According to DFT (PBEsol), Ta2NbVO10 (Pm) (remark: doubtful: the cell and its end members may not have kept one structure) has an energy of mixing ΔE_mix (reference states: TaNbO5 and TaVO5, both in space group Pmc21) of 9.384 meV atom⁻¹.